{"compound": "Au₂RbSbSe₄", "space_group": "I222", "system": "at 1.5 GPa", "method": "DD-RSH-CAM", "theoretical Eg (direct) [eV]": 1.732}
{"compound": "Al₃Ga₂P₂Sb₃", "space_group": "R3m", "method": "r2SCAN+SOC", "theoretical electronic band gap [eV]": 0.56}
{"compound": "Mn₃NPt", "space_group": "P4̄m2", "method": "MS-B86bl", "DOS within ~0.4 eV of EF [states/eV per atom]": 0.453, "max. atomic spin moment ms [μB]": 3.504}
{"compound": "tetragonal BTO", "system": "-0.8% biaxial strain in the (110) plane", "method": "r²SCAN", "wavenumber of the lowest-lying optical phonon at the Brillouin zone centre (negative if imaginary) [1/cm]": -122.1, "ε∞ (isotropic average)": 5.527, "zero-frequency electronic refractive index (directional average)": 2.351, "experiment": "unstrained BaTiO3 (P4mm): electronic permittivity 5.76 (approximate, square of visible refractive index 2.4); unstrained BaTiO3 (perovskite, P4mm): refractive index 2.4"}
{"compound": "Co₂IrZn", "space_group": "P4/mmm", "method": "HSE06", "wavenumber of the lowest-lying optical phonon at the Brillouin zone centre (negative if imaginary) [1/cm]": 139.1}
{"compound": "Na₃TaS₄ (sodium tetrathiotantalate)", "space_group": "I4̄2m", "method": "HSE06", "remark": "doubtful", "hole eff. mass (directional harmonic avg.) [m0]": 3.314}
{"compound": "LN-type zinc metastannate", "system": "+1.5% uniaxial strain along [1-100]", "method": "DD-r2SCANH", "theoretical electronic band gap [eV]": 4.05, "experiment": "unstrained ZnSnO3 (R3c): band gap 3.4 eV"}
{"compound": "Sr3Mg3N2Sb2", "space_group": "Fmmm", "method": "LDA", "highest Γ-point phonon frequency of the simulation cell [1/cm]": 429.9}
{"compound": "InSb₂ScTe₆", "space_group": "R3m", "method": "LDA", "V/N [Å³/atom]": 30.2}
{"compound": "Cd₄S₅Sn", "space_group": "I4/mmm", "method": "PET-OMAD-S (machine-learned potential)", "V/N [Å³/atom]": 20.4}
{"compound": "Cl₆KV", "space_group": "F4̄3m", "method": "SCAN", "remark": "doubtful: it includes the strain energy of another functional's geometry", "formation energy from the elements [eV atom⁻¹]": -1.48}
{"compound": "CoMnSe₄Zn₂", "space_group": "P4̄2m", "system": "+1.5% uniaxial strain along [001]", "method": "AM05", "net magnetization [Bohr magnetons per atom]": 0.94}